First-principles data

Q: What does GFN1-xTB (tight binding) give for Si7C (Pm) ((100) biaxial strain, ε = +3%)?
A: The density of states within about 0.2 eV of the Fermi energy is 0.030 states/eV per atom, the strain energy is 17.96 meV per atom and the average in-plane normal stress (+ tensile, − compressive) is 4.806 GPa.

Task: estimate the MACE-MPA-0 (machine-learned potential) result for AlCoPt (C2/m) (remark: without LO-TO splitting).
Answer: maximum zone-center phonon frequency (no LO-TO splitting) 284 cm^-1

Q: What does rVV10 give for V2PtS6 (C2/m)?
A: The atomic volume is 18.2 Å³ per atom.

Q: What does HSE06+D3(BJ) give for C7H3F2Bi (P21/m)?
A: The atomic volume is 13.1 Å³ per atom.

Task: estimate the GGA-PBEsol result for LaLi3As2 (P-3m1).
Answer: atomic volume 18.7 Å³ per atom

Task: estimate the r²SCAN result for TlNO2 (P3121).
Answer: theoretical lowest direct band-gap energy E_dir 1.848 eV

Task: estimate the HSE result for MoNi3 (P63/mmc).
Answer: formation enthalpy 0.16 eV per atom

Q: What does r2SCAN+SOC give for AgInGa5 (P4/mmm) (+2.4% biaxial strain in the (110) plane) (remark: doubtful)?
A: The strain energy is -1.194 meV per atom.

Q: What does r²SCAN give for InPd (Cmcm)?
A: The ΘD (elastic) is 176.7 K.

Task: estimate the HSE result for Fe2NbCa3S9 (P-3m1) (same cell size and shape as Sr3NbFe2S9).
Answer: theoretical band-gap energy 0.00 eV

Task: estimate the rev-vdW-DF2 result for InSb3S2Te4 (Pm) ((001) biaxial strain, ε = -2%).
Answer: atomic volume 29.4 Å³ per atom

Task: estimate the GGA-PBEsol result for Ni2Se3 (R-3) ((0001) biaxial strain, ε = -0.5%).
Answer: atomic volume 16.5 Å³ per atom

Task: estimate the rVV10 result for C5H10N2Te2 (C2/c) (at 6 GPa).
Answer: atomic volume 8.7 Å³ per atom

In experiments on unstrained MgTe (β, wurtzite, P63mc), the band gap is 3.49 eV (direct).
Task: estimate the HSE result for wurtzite MgTe (P63mc) (-1.5% uniaxial strain along [11-20]).
Answer: theoretical band-gap energy 3.27 eV

Q: What does PET-OMat-S (machine-learned potential) give for Al3Co4 (I4/mmm)?
A: The formation enthalpy is -0.25 eV per atom.

Task: estimate the HSE06+D3 result for SnHf2SSe5 (P3m1) ((0001) biaxial strain, ε = +2%).
Answer: theoretical lowest direct band-gap energy E_dir 1.903 eV, mh* (harmonic average over directions) 0.306 mₑ, strain energy 9.087 meV per atom and average in-plane normal stress (+ tensile, − compressive) 2.672 GPa